DFT results

triclinic NbS₆V in P1̄ by r2SCAN+D3(BJ) (remark: doubtful: it includes the strain energy of another functional's geometry) -> formation energy -0.9 eV per atom
tetragonal AgAlMg₂S₄ in I4̄2m by HSE06 hybrid DFT -> formation energy -1.2 eV per atom
monoclinic AgCaSr in C2/m by TM (remark: doubtful: it includes the strain energy of another functional's geometry) -> formation energy -0.1 eV per atom
tetragonal Ge₃Ru₄V in I4/mmm by PET-OMat-S (machine-learned potential) -> formation energy -0.3 eV per atom
monoclinic Al₄N₈Sc₃Y in Cm by HSE06 hybrid DFT -> formation energy -1.5 eV per atom
tetragonal HfZnZr₄ in P4/mmm by r2SCAN meta-GGA -> formation energy -0.1 eV per atom
trigonal CuPV₆ in P3 by vdW-DF2 (remark: doubtful: it includes the strain energy of another functional's geometry) -> formation energy -0.1 eV per atom
hexagonal InMgNi₂ in P6₃/mmc by PET-OMat-S (machine-learned potential) -> formation energy -0.2 eV per atom
monoclinic LiP (lithium monophosphide) in P2₁/c by PET-MAD-S 1.6 (machine-learned potential) -> formation energy -0.6 eV per atom
rhombohedral Ge₂Mg₂Rh₃ in R3̄m by GGA-PBEsol -> formation energy -0.6 eV per atom
ZnO in Pbca by optB86b-vdW (remark: doubtful: it includes the strain energy of another functional's geometry) -> formation energy -1.5 eV per atom [lab value: ZnO (wurtzite, P63mc): formation enthalpy -1.8 eV/atom]
TiNb2Mo5 in I4/mmm by GGA-PBEsol -> formation energy -0.1 eV per atom
trigonal HgS₂Sn in P3̄m1 by rev-vdW-DF2 -> formation energy -0.3 eV per atom
monoclinic C₅Nb₃Ta in Cm by r2SCAN meta-GGA -> formation energy -0.2 eV per atom
tetragonal RhRuSi₂Sr₂ in P4̄m2 by r2SCAN meta-GGA (remark: doubtful: it relaxed to a cell whose proportions differ from the given one's by over 8%) -> formation energy -0.8 eV per atom
trigonal CrMo₅N₈Ti₂ in P3m1 by optPBE-vdW (remark: doubtful: it includes the strain energy of another functional's geometry) -> formation energy -0.8 eV per atom
tetragonal Al₂SmZn₂ in I4/mmm by GGA-PBEsol (remark: not the ground state) -> formation energy -0.4 eV per atom
TiTa5W6 in Immm by r2SCAN meta-GGA -> formation energy -0.1 eV per atom
BaRuO4 in I41/a by GGA-PBEsol (remark: not the ground state) -> formation energy -1.6 eV per atom
MgTiRhPt in P-42m by PET-OMAD-S (machine-learned potential) -> formation energy -0.8 eV per atom
LaRh4Ge2 in P42/mnm by HSE06 hybrid DFT (remark: doubtful: it includes the strain energy of another functional's geometry) -> formation energy -0.8 eV per atom
rhombohedral BiCuRb₅Sb in R3m by HSE06 hybrid DFT -> formation energy -0.4 eV per atom
monoclinic AgAsO₃ in C2/m by DFT-LDA -> formation energy -1.0 eV per atom
tetragonal FeTa₄Zn in P4/mcc by HSE06 hybrid DFT (remark: doubtful: it includes the strain energy of another functional's geometry) -> formation energy 0.2 eV per atom